According to DFT-r2SCAN, Ni2Si (Pnma) has a mean Bader charge on nickel of -0.28 e and a mean Bader charge on silicon of 0.56 e.